First-principles data

Q: What does r2SCAN give for a neutral Fe-on-Pt antisite in Fe2Pt [Fd-3m] (24-atom cell)?
A: The electronic density of states near the Fermi level (within about 0.4 eV) is 0.576 states/eV per atom, the spin polarization near E_F is -55.31 %, the net magnetic moment of the simulation cell (spin only) is 49.92 μ_B and the largest local magnetic moment (spin contribution) is 3.141 μ_B.

Task: estimate the MS-PBEl result for a neutral Y-site vacancy (V_Y) in Mg3Y3Ir2Zn [P31m] (27-atom cell).
Answer: electronic density of states near the Fermi level (within about 0.4 eV) 0.618 states/eV per atom

Q: What does r²SCAN-L give for a substitutional Ag impurity at the In site (Ag_In) in Hf6FeIn2 [P-62m] (1 in 6)?
A: The electronic density of states near the Fermi level (within about 0.4 eV) is 1.047 states/eV per atom.

Q: What does BLYP give for B2 NiMn [Pm-3m]?
A: The electronic density of states near the Fermi level (within about 0.4 eV) is 0.833 states/eV per atom, the spin polarization near E_F is -43.60 % and the largest local magnetic moment (spin contribution) is 3.401 μ_B.